DFT results

WCu4Al [Cmmm] / MS2 / N(E) within ~0.2 eV of EF: 0.510 states/eV per atom